DFT results

zinc-blende GaSb [F-43m], H on Sb's site, charge -2, H relaxed off the site, like an interstitial beside a vacancy, no free-carrier scattering, 1e20 defects/cm³ / r2SCAN + T-matrix and Boltzmann transport (remark: this method missed its lab check on dopants that give free carriers; the defect's scattering is probably a little low; rough, as an atom is too loosely held to be harmonic) / lattice thermal conductivity at 300 K (with only the defect's force-constant change) 8.15 W/(m K)
cubic diamond (C), Mg_C center, q = -2, without phonon-carrier scattering / HSE06 (partly with r2SCAN force constants) + T-matrix and Boltzmann transport (remark: the same calculation in r2SCAN missed its lab check on dopants that give free carriers; from a small supercell, whose images affect the defect strongly) / lattice thermal conductivity at 300 K (1e17 defects/cm³) 2590 W/(m K) / lattice thermal conductivity at 300 K (1e18 defects/cm³) 2420 W/(m K) / lattice thermal conductivity at 300 K (1e19 defects/cm³) 1700 W/(m K) / lattice thermal conductivity at 300 K (1e20 defects/cm³) 732 W/(m K) / lattice thermal conductivity at 300 K (1e21 defects/cm³) 266 W/(m K)